First-principles data

HSE06 predicts that SrSc2O4 [Cmcm, #63] has a calculated band gap of 4.47 eV.